Calculated properties

Crystal	Symmetry	Case	Method	Remark	Result
Ta2Si3C4Ge	I-4m2	-4.5% biaxial strain parallel to (110)	r2SCAN meta-GGA	-	volume 13 Å³ per atom
Mg3ZrAu4	Im-3m	-	HSE06 hybrid DFT	doubtful: it includes the strain energy of another functional's geometry	formation energy -0.5 eV per atom
B2 NiMn	Pm-3m	-	r2SCAN meta-GGA	-	net magnetic moment 2.4 μB per atom
SnSi4C	Imm2	-	DFT (PBEsol)	-	formation energy 0.3 eV per atom